Calculated properties

* tetragonal OsHg₂NaO₄ (I4̄m2): r2SCAN+rVV10 calculated bandgap 0.22 eV
* cubic IrFeP (F4̄3m): r2SCAN meta-GGA real relative permittivity (n² − k²) at 633 nm -3.7, imaginary permittivity ε″ at 633 nm 24
* rhombohedral Ir₃MnCa₂ (R3̄m): r2SCAN meta-GGA Drude plasma energy ħΩ_p 2.62 eV, Fermi-surface rms average of vF 2.51 ×10⁵ m/s, bulk resistivity × electron mean free path 20.1 ×10⁻¹⁶ Ω m², smallest principal plasma frequency 2.30 eV, maximum plasma energy ħω_p 2.77 eV, ρ0λ along the best axis 18.9 ×10⁻¹⁶ Ω m²
* BiHfSnO6 (P42nm): r2SCAN meta-GGA ratio of absorption cross-section to particle volume for a small sphere suspended in water at wavelengths of 400 to 700 nm 10 μm²/μm³, ratio of absorption cross-section to particle volume for a small sphere suspended in water at wavelengths of 700 to 1350 nm 12 μm²/μm³
* tetragonal C₁₂H₃₆Br₂P₄Tc (I4̄2m): r2SCAN+rVV10 shifted to the HSE06 gap real part of the refractive index at 589 nm with the electric field perpendicular to c 1.80, refractive index n in the crystallographic c direction at λ = 589 nm 1.81
* monoclinic Ag₅F (Cm): r2SCAN meta-GGA ratio of absorption cross-section to particle volume for a small sphere suspended in water at wavelengths of 400 to 700 nm 44 μm²/μm³, ratio of absorption cross-section to particle volume for a small sphere suspended in water at wavelengths of 700 to 1350 nm 5.3 μm²/μm³
* TiRh2Zn (P4/mmm): r2SCAN meta-GGA (remark: metallic, and in good metals electrons carry most of the heat) Wiedemann–Franz estimate of κe at T = 300 K 40 W/mK, bulk modulus divided by modulus of rigidity 2.46, longitudinal acoustic velocity 5.77 km s⁻¹, transverse sound velocity 2.97 km s⁻¹, average acoustic velocity 3.32 km s⁻¹, characteristic Debye temperature Θ 411 K, minimum phonon thermal conductivity 1.1 W/mK
* tetragonal PbHgLi₂ (P4/mmm): r2SCAN meta-GGA DOS at EF with SOC 0.36 per eV per atom
* tetragonal Bi₂Sr₅O₂ (P4/mmm): r2SCAN+rVV10 shifted to the HSE06 gap real part of the refractive index at 589 nm with the electric field perpendicular to c 3.20, refractive index n in the crystallographic c direction at λ = 589 nm 3.13
* tetragonal In₃RhY₄ (P4/mmm): r2SCAN meta-GGA electron occupation of the 5p subshell per indium atom 2.3, EF-referenced center of mass of the occupied In 5p partial DOS -2.20 eV
* trigonal SiC (P3m1): r2SCAN meta-GGA average electron effective mass 0.37 m₀ [lab value: SiC (α, P63mc): electron mass = 0.6 m_e (averaged effective mass)]
* hexagonal Ga₄Cu₆Sr (P6̄m2): r2SCAN meta-GGA Drude plasma energy ħΩ_p 5.64 eV, Fermi-surface rms average of vF 7.22 ×10⁵ m/s, bulk resistivity × electron mean free path 12.0 ×10⁻¹⁶ Ω m², smallest principal plasma frequency 5.02 eV, maximum plasma energy ħω_p 6.71 eV, ρ0λ along the best axis 9.09 ×10⁻¹⁶ Ω m²
* trigonal Pt₂AgO₆ (P3̄1m): r2SCAN meta-GGA atomic volume 11.8 A^3/atom
* Ca2V2O7 (C2/m): r2SCAN meta-GGA linear pressure coefficient of Eg 9.7 meV/GPa, calculated slope of Eg versus the natural logarithm of volume -0.74 eV, calculated slope of the minimum direct gap vs. ln(V/V0) -0.64 eV, K 76.8 GPa
* Ti8In4CN3 (P-3m1): r2SCAN meta-GGA DOS(EF) 0.54 per eV per atom
* monoclinic BaSeO₄ (P2₁/c): r2SCAN meta-GGA C44 21.0 GPa, C55 15.7 GPa, C66 19.3 GPa, C15 -1.4 GPa, C25 -4.6 GPa, C35 -8.5 GPa
* orthorhombic SnY₆Si₂ (Immm): r2SCAN meta-GGA net spin moment μS from a spin-orbit calculation 0.21 μB per formula unit
* Ta3TeCl7 (P-3m1): r2SCAN+rVV10 mean net atomic charge of Ta from Bader analysis 1.61 e, mean net atomic charge of Te from Bader analysis -0.40 e, mean net atomic charge of Cl from Bader analysis -0.63 e
* monoclinic Ni₃Rb₂F₈ (C2/m): r2SCAN+U minimum Ni–F interatomic distance 1.99 Å, minimum Rb–F interatomic distance 2.66 Å
* rhombohedral SnIn₄CuS₈ (R3m): r2SCAN meta-GGA energy width ΔE of the hyperbolic window 0.00 eV, average interband ε₂ between 800 and 2500 nm 1.3
* Ca2IrO4 (Pbca): r2SCAN meta-GGA VB1–VB2 splitting in the spin channel of the VBM 0.00 eV
* rhombohedral Sn₃PtS₈ (R3̄m): HSE06 hybrid DFT calculated smallest valence-to-conduction band separation at the same k-point 2.00 eV, calculated Eg^SOC 1.91 eV, calculated smallest direct gap including spin–orbit coupling (SOC) 1.96 eV
* triclinic C₁₀H₈N₁₄Zn (P1̄): r2SCAN+rVV10 linear pressure coefficient of Eg 20.3 meV/GPa, calculated slope of Eg versus the natural logarithm of volume -0.31 eV, K 15.4 GPa
* monoclinic GaPtScGe (C2/m): r2SCAN meta-GGA ⟨V_Bader⟩(Sc) 11.4 Å^3, ⟨V_Bader⟩(Pt) 23.2 Å^3, ⟨V_Bader⟩(Ga) 16.1 Å^3, ⟨V_Bader⟩(Ge) 17.1 Å^3